Simulation summary

When the (100) face of LaPdNiGe2 [P4/nmm, #129] (8.4 Å film) is calculated with optB86b-vdW (remark: doubtful: it includes the strain energy of another functional's geometry), the surface energy is 1.39 J/m2.
When Ti5Ru6Sb [Immm, #71] is calculated with HISS (remark: doubtful: the average over energy may be far from the value at the Fermi level itself, and can even change the other way), the density of states within about 0.4 eV of the Fermi level is 0.360 states/eV per atom.
When a Se-for-O substitution (Se_O) in rutile VO2 (1 in 16) is calculated with r²SCAN (remark: doubtful: the cell may not be fully relaxed), the spin polarisation near the Fermi level is 83.58 %.
When a Re-for-Zn substitution (Re_Zn) in ZnTe [P6_422, #181] (1 in 12) is calculated with r²SCAN, the net spin moment of the cell is 1 μB and the largest spin moment on one atom is 0.804 μB.